{"formula": "hexagonal Co₃Ir", "sg": "No. 194", "case": "Pd(Ir), substituted fraction x = 1/6", "xc": "LAK", "density of states N(E) averaged over approximately EF ± 0.4 eV [states/eV per atom]": 0.721, "spin polarization P close to the Fermi level [%]": -64.47, "total spin magnetic moment of the cell [Bohr magnetons]": 40.11, "maximum site-projected spin moment [Bohr magnetons]": 2.058}
{"formula": "tetragonal Ta₄N₅", "sg": "No. 87", "xc": "r²SCAN", "density of states N(E) averaged over approximately EF ± 0.4 eV [states/eV per atom]": 0.182}
{"formula": "triclinic Sn₆Ge₃Si₅", "sg": "No. 1", "case": "Mg(Sn) (site 5 of 6), substituted fraction x = 1/12", "xc": "r²SCAN", "density of states N(E) averaged over approximately EF ± 0.4 eV [states/eV per atom]": 0.136}
{"formula": "rhombohedral TiNiSi₄", "sg": "No. 166", "case": "Ti(Si)[0] (10-fold site), calculated in a cell of 24 atoms", "xc": "PBE", "density of states N(E) averaged over approximately EF ± 0.4 eV [states/eV per atom]": 0.394}
{"formula": "cubic KPb₂", "sg": "No. 227", "case": "v(K)[0], calculated in a cell of 24 atoms", "xc": "PBEsol", "density of states N(E) averaged over approximately EF ± 0.4 eV [states/eV per atom]": 0.417}
{"formula": "orthorhombic NbAl", "sg": "No. 65", "case": "Zn(Al) (site 2 of 2), doped with 16.7% zinc", "xc": "PBEsol", "density of states N(E) averaged over approximately EF ± 0.4 eV [states/eV per atom]": 0.543}
{"formula": "monoclinic ordered PtS₀.₅Se₁.₅", "sg": "No. 10", "xc": "r²SCAN+rVV10", "density of states N(E) averaged over approximately EF ± 0.4 eV [states/eV per atom]": 0.183}
{"formula": "PtSSe", "sg": "P3m1", "case": "N substituting for S (site 4 of 4), 25% N", "xc": "LDA", "density of states N(E) averaged over approximately EF ± 0.4 eV [states/eV per atom]": 0.271}